First-principles data

r2SCAN+rVV10 run on β-Si3N4(10-10) terminated with 4.5 NH2 and 4.5 NH per nm², at an adsorbed HCl coverage of 6.0 per nm², 1.32 nm² cell (remark: from a provisional projection) finished: mean ICOHP in the starting surface of the silicon–nitrogen back bonds that remain intact, surface Si subsequently bonded to 1 added Cl = -8.15 eV, mean ICOHP of remaining silicon–nitrogen back bonds after the modification at surface Si attached to 1 added Cl = -8.37 eV